Computed values

Q: What does HSE06 ΔSCF on r²SCAN+rVV10 geometries give for an N atom (bonded to 2 C and Zr, and to Hf of the surface; one of 2 alike) of intact adsorbed Zr(NMe2)4 on monoclinic HfO2(-111) hydroxylated to 2.3 bridged and 2.3 terminal OH groups/nm² (coverage 0.76 per nm²) (remark: its lab check passed, but had no case like this; at best metastable, as a reacted form is lower)?
A: The nitrogen 1s ionisation energy referred to the adsorbate-free surface's vacuum level after calibration against a single measured line is 402.84 eV.

Q: What does r²SCAN+rVV10 give for polar orthorhombic (Pca21) Hf0.5Zr0.5O2 with Nd on 18.8% of the cation sites and compensating vacancies on 4.69% of the O sites (stress-free, one quasi-random Hf13Zr13Nd6O61 cell, single domain, axis 1 the long one and 3 along the polarization as counted from fluorite) (remark: not checked against measurements; the polar phase is strongly distorted)?
A: The piezoelectric tensor component e33 is 0.01 C/m2, the piezoelectric tensor component e31 is 0.54 C/m2, the piezoelectric tensor component e32 is -0.34 C/m2, the piezoelectric tensor component e15 is 0.25 C/m2 and the piezoelectric tensor component e24 is 0.73 C/m2.

Q: What does optB88-vdW//rev-vdW-DF2 give for Mo(NH3)F6 on Mo/N-terminated β-Mo2N(001) (remark: the same calculation in rev-vdW-DF2 missed its lab check)?
A: The formation energy referenced to solid Mo and gas-phase HF, NH3 and H2 is -7.25 eV.

Q: What does r²SCAN+rVV10 give for tricarbonyl(1,3-cyclohexadiene)ruthenium adsorbed on bare θ-TaN(0001), ending in Ta (coverage 1.12 per nm², intact) (remark: the surface is metastable, as it has a lower form)?
A: The d_min(Ru_ads-Ta_surf) is 2.76 Å, the d_min(C_ads-Ta_surf) is 2.16 Å, the d_min(O_ads-Ta_surf) is 2.14 Å, the largest Δr(C–O) upon adsorption is 0.288 Å, the largest Δr(Ru–C) upon adsorption is 0.158 Å and the largest change in C-C bond length on adsorption is -0.011 Å.

Q: What does transition-state theory on optB88-vdW//r²SCAN+rVV10 give for the reaction RuO4 → RuO3* + O* at a full inhibitor layer of 1,3-dimethylimidazol-2-ylidene (bound by IMe → C5H7N2* + ½ H2; 3.4 per nm²) on pristine TiN(100) (1.78 nm² cell, gas at 10 Pa) (remark: not checked against measurements; from a constrained structure, not a true saddle; its electronic state is in doubt; other bonds change too; with estimated vibrations)?
A: The log10 of the backward rate constant (s⁻¹) at 250 °C is 6.7 and the log10 γ (γ = reaction probability per collision) at 250 °C is 0.0.

Q: What does PBEsol on HSE06 geometries give for the (V(In)–V(O)) defect complex in bixbyite indium(III) oxide (charge 0, spin 1/2, on the In site with 6 O at a mean 2.19 Å, about C1 symmetry, nucleus: In with 6 O at 2.13 to 2.25 Å, 2.25 Å from the atom with the most spin) (remark: this charge is never the stable one)?
A: The Voronoi spin population of the atom is -0.006 electrons.

Q: What does PBEsol on r²SCAN+rVV10 geometries give for perovskite BaTiO3:Hf (7 Hf_Ti per 8 f.u.) (one quasi-random cell, stress-free, space group Pm-3m, pseudocubic axes a ≤ b ≤ c) (remark: not checked against measurements)?
A: The mean Z*_aa(Ba) is 2.76 e, the average Born effective charge of Ba along the b axis is 2.76 e, the average Born effective charge of Ba along the c axis is 2.76 e, the mean Z*_aa(Hf) is 6.00 e, the average Born effective charge of Hf along the b axis is 6.00 e and the average Born effective charge of Hf along the c axis is 6.00 e.

Task: estimate the HSE06 ΔSCF on r²SCAN geometries result for an In atom (with a share of the trapped electrons; neighbours O at 2.15, 2.25, 2.31 and 2.47 Å; nearest metal In at 3.02 Å; 2.59 Å from the defect) at interstitial H (charge -1; as a hydroxyl; nearest metals Zn at 2.3 Å, In at 2.5 Å, In at 2.6 Å, In at 2.7 Å and In at 2.9 Å) in melt-quenched amorphous InGaZnO4 (quench rate 270 K/ps) (remark: not checked against measurements; a learned potential made the glass; metals trap two of the electrons, and in HSE06 such forms are almost never as stable as charge +1; without the cell's charged background, about 0.2 eV higher per unit of positive charge).
Answer: ΔBE(In 3d) relative to the In mean in the defect-free film -0.21 eV

Q: What does r²SCAN+rVV10 give for one H2O molecule in Ga2O3 glass (at one cell's bottleneck, centred 1.86 Å from the nearest atom of the undisturbed glass, closest contact H to O 1.37 Å, at the transition state) (remark: a learned potential made the glass; for the intact gas, which may also react with the glass; the gas reacts beyond the saddle; one of the path's saddles is unconfirmed, so the barrier may be too low)?
A: The largest harmonic wavenumber of the guest species with the host immobilized is 3350 cm^-1, the 2nd largest harmonic wavenumber of the guest species with the host immobilized is 2420 cm^-1, the ω_harm of the guest (3rd highest mode, fixed host) is 1700 cm^-1, the 4th largest harmonic wavenumber of the guest species with the host immobilized is 1170 cm^-1, the 5th largest harmonic wavenumber of the guest species with the host immobilized is 950 cm^-1 and the 6th largest harmonic wavenumber of the guest species with the host immobilized is 740 cm^-1.

Task: estimate the r²SCAN-D4//ωB97X-D3(BJ) result for the reactant complex of the gas-phase ligand exchange MoOCl3 + SiH(CH3)3 → MoH(O)Cl2 + SiCl(CH3)3 (doublet) (remark: not checked against measurements).
Answer: ΔH_298 with respect to the isolated reactants -49.1 kJ/mol

Q: What does HSE06 on r²SCAN geometries give for a Ga atom (neighbours O at 1.91, 1.92, 1.95, 2.02 and 2.06 Å; nearest metal Ga at 2.96 Å; 5.12 Å from the defect) at an O vacancy (charge +1; the missing O was bonded to 4 Ga; nearest metals Ga at 1.9 Å, Ga at 2.2 Å, Ga at 2.3 Å, Ga at 2.4 Å and Ga at 3.5 Å) in In-Ga-O in the amorphous phase (In:Ga at. ratio 1:5) (remark: not checked against measurements; a learned potential made the glass; it may ionize in a larger cell; this method's Ga and In couplings were 30 to 70% too small in two measured radicals; the isotropic part lacks core polarization; this form is never the stable one in HSE06)?
A: The ⁶⁹Ga isotropic HFC constant is 121 MHz, the principal hyperfine parameter A_ii(⁶⁹Ga), smallest by absolute value is 118 MHz, the ⁶⁹Ga hyperfine tensor eigenvalue of second-largest magnitude is 119 MHz and the largest-magnitude principal value of the ⁶⁹Ga hyperfine tensor is 126 MHz.

Q: What does transition-state theory on RPBE//r²SCAN+rVV10 give for the etch step (*Si)2SiF2 + HF(g) → (*Si)SiF3 + *SiH (HF breaking the Si-Si back bond; once the site has reacted with 1 F2) on Si0.5Ge0.5(100)-(2×1), with one F on each dimer atom (at the Si that starts bonded to F at 1.59, F at 1.59, Si at 2.33 and Si at 2.34 Å, whose 2.34 Å bond breaks, 1.22 nm² cell) (remark: r2SCAN+rVV10 missed its lab check on barriers; one random arrangement of the alloy)?
A: The log₁₀[r(1 Torr, 25 °C)/s⁻¹] for reaction from the gas phase (r per free site) is -21.6, the log₁₀[r(1 Torr, 250 °C)/s⁻¹] for reaction from the gas phase (r per free site) is -11.3 and the log₁₀[r(1 Torr, 600 °C)/s⁻¹] for reaction from the gas phase (r per free site) is -5.8.

Q: What does DFT-r2SCAN give for Ti8C5 [R-3m] (r2SCAN structure)?
A: The average Fermi velocity is 2.71 ×10⁵ m/s.

Task: estimate the B2GP-PLYP-D3(BJ)//ωB97X-D3(BJ) result for gaseous Mo(OH)3 (name: trihydroxomolybdenum) (remark: not checked against measurements; spin-contaminated).
Answer: EA (vertical) 0.43 eV, EA (adiabatic) 0.68 eV and vertical photodetachment energy of the anion 0.82 eV

Task: estimate the r²SCAN + T-matrix and Boltzmann transport result for a W(Al) center in wurtzite aluminum nitride (charge +3, no free-carrier scattering, 1e20 defects/cm³, 300 K, relaxation-time approximation) (remark: this method missed its lab check on dopants that give free carriers; the defect's scattering is probably a little low).
Answer: vibrational frequency below which modes carry 50% of the phonon heat flux 5.6 THz and Λ_ph at 50% cumulative κ_ph 40 nm

Task: estimate the PBE0-D3(BJ)//ωB97X-D3(BJ) result for the gas-phase dissociative ionization e⁻ + GeMe3I → GeMe2I + CH3⁺ + 2 e⁻ (remark: not checked against measurements).
Answer: thermochemical threshold E_th(0 K) 13.23 eV

Q: What does r²SCAN ΔSCF on r²SCAN+rVV10 geometries give for a surface Rh atom (bonded to 9 Rh, and to C and Co of the adsorbate; 0.2 Å above the adsorbate-free surface's top heavy atom; one of 2 alike) beside reacted Co(CO)3(NO) (split into C2CoNO3 (on Rh) and CO (on Rh)) on bare Rh(111) (coverage 1.01 per nm²) (remark: its lab check passed, but had no case like this; other products may be lower)?
A: The Rh 3d5/2 BE (vs. E_F, one-point calibration to experiment) is 307.39 eV, the Rh 3d5/2 BE shift from the substrate signal is 0.17 eV, the Rh 3d5/2 core-level shift excluding final-state screening, relative to the same line of the substrate is -0.10 eV and the Rh 3d5/2 core-level shift from the substrate line (final-state part only) is 0.27 eV.

Q: What does harmonic transition-state theory on optB88-vdW//rev-vdW-DF2 give for the reaction Al(N(CH3)2)2(acac)* → Al(N(CH3)2)(acac)* + N(CH3)2* on Al-terminated RuAl(100) (acac: acetylacetonate) (remark: the same calculation in rev-vdW-DF2 missed its lab check on barriers; the program warned about an electronic state)?
A: The log10 of the forward rate constant in s⁻¹ at 200 °C is 8.9, the log10 of the forward rate constant in s⁻¹ at 300 °C is 9.5, the log10 of the forward rate constant in s⁻¹ at 400 °C is 9.8, the log10 of the reverse reaction rate per site in s⁻¹ at unit coverages and 300 °C is 10.2 and the log10 of the reactive sticking coefficient at 300 °C is 0.0.

Q: What does transition-state theory on HSE06-D3(BJ) on r²SCAN+rVV10 geometries give for one Kr atom on free-standing graphene with a ten-atom hole (two fused rings) whose 8 rim atoms each carry one H (remark: not checked against measurements; rough, by a factor of ten or more; no tunnelling)?
A: The log10(k/s⁻¹) for crossing the permeation barrier, per pore, from the gas at 1 bar and 25 °C is -3.2 and the log10(k/s⁻¹) for crossing the permeation barrier, per pore, from the gas at 1 bar and 400 °C is 2.1.

Q: What does transition-state theory on PBEsol give for a single Co adatom on one layer of pseudomorphic Co on Cu(111) (remark: not checked against measurements; the added element's arrangement is assumed; only a scale, as the barrier is under 3 kT)?
A: The site-to-site jump frequency per path along the easiest direction at 250 °C is 1.8e+11 s⁻¹ and the site-to-site jump frequency per path along the easiest direction at 400 °C is 3.3e+11 s⁻¹.

Task: estimate the HSE06-D3(BJ)//r²SCAN+rVV10 result for the reaction H2(g) → H* + H* (dissociative adsorption; H goes to the N rest atom and H to the Ga adatom) at an adatom and the nearest rest atom (bare Ga and bare N) on GaN (000-1) surface, 2×2, Ga adatoms, otherwise adsorbate-free (1.05 nm² cell) (remark: not checked against measurements).
Answer: pre-reaction adsorption energy, negative when bound -0.14 eV and product energy referenced to the separated reactants -3.08 eV

Q: What does r²SCAN+rVV10//rev-vdW-DF2 give for the Si2H6/HfSi(210) adsorption system (Si-terminated surface, crystal axes chosen so that b < c < a) (remark: the same calculation in rev-vdW-DF2 missed its lab check)?
A: The adsorption energy E_ads (negative = bound) is -1.78 eV and the formation energy relative to SiH4(g) and H2(g) is -1.66 eV.

Task: estimate the r²SCAN + Boltzmann transport result for cubic ScRu3C [Pm-3m] (remark: this method missed its lab check).
Answer: carrier mean free path of the electrons at 295 K, as the ρλ product over the electron-phonon resistivity 10.1 nm and λ_e (current-weighted, T = 295 K) 12.3 nm

Q: What does DD-PBE0 on HSE06 geometries give for the (V(Al)–V(O)) defect complex in theta-aluminum oxide [C2/m] (charge +2, spin 3/2, on the Al site with 4 O at a mean 1.77 Å and the O site with 3 Al at a mean 1.83 Å, about Cs symmetry, nucleus: O with 2 Al at 1.90 to 1.91 Å, with the most spin) (remark: the ground state is unsure)?
A: The isotropic part of the ¹⁷O hyperfine tensor is -17.3 MHz, the anisotropic part b of the ¹⁷O hyperfine interaction (A∥ = a_iso + 2b) is -45.0 MHz, the ¹⁷O nuclear quadrupole coupling e²Qq/h is -16.0 MHz and the Voronoi spin population of the atom is 0.933 electrons.